polar orthorhombic (Pca21) HfO2 with Y on 6.25% of the cation sites and Ta on 6.25% of the cation sites, (001)-oriented film, ε = 0% (biaxial), one Hf28Y2Ta2O64 special quasirandom structure, monodomain, x1 along the long cell axis, x3 along P referenced to fluorite; LDA (remark: not checked against measurements); piezoelectric charge constant d33,f of a clamped film, perpendicular to the film plane: -3.84 pm/V